{"formula": "Mg2PtAuSb2", "sg": "P-4m2, #115", "xc": "HSE06", "DOS within ~0.4 eV of EF [states/eV per atom]": 0.264}
{"formula": "O1-NiO2", "xc": "LDA+U", "remark": "doubtful: it relaxed to a cell whose proportions differ from the given one's by over 8%", "cell volume per atom [Å³ per atom]": 9.0}
{"formula": "In2Ga2TeSe2S", "sg": "Cm, #8", "xc": "rVV10", "E_f [eV atom⁻¹]": -0.47}
{"formula": "ScIn2AlN4", "sg": "Cmmm", "xc": "B1WC", "calculated smallest valence-to-conduction band gap at the same k-point [eV]": 2.077}
{"formula": "Tl4Bi", "sg": "P-3m1, #164", "xc": "PET-OMat-S (machine-learned potential)", "cell volume per atom [Å³ per atom]": 31.8}
{"formula": "Zr3PdAu5Al3", "sg": "Imm2, #44", "xc": "PET-OMAD-S (machine-learned potential)", "remark": "doubtful: the cell and its end members may not have kept one structure", "energy of mixing ΔE_mix (reference states: ZrAu2Al and ZrPd2Al, both in space group Fm-3m) [meV atom⁻¹]": -4.047}
{"formula": "SrGaAlS4", "sg": "P4/nbm, #125", "xc": "CAM-B3LYP", "calculated smallest valence-to-conduction band gap at the same k-point [eV]": 6.918, "GH [GPa]": 22.81, "VRH-averaged elastic modulus E [GPa]": 56.67, "elastic tensor component C11 [GPa]": 56.40, "elastic tensor component C12 [GPa]": 22.62, "elastic tensor component C13 [GPa]": 16.21}
{"formula": "BaSrZnF6", "sg": "Imm2, #44", "xc": "GAM", "harmonic average of the effective mass of holes over crystal directions [m_e]": 4.534}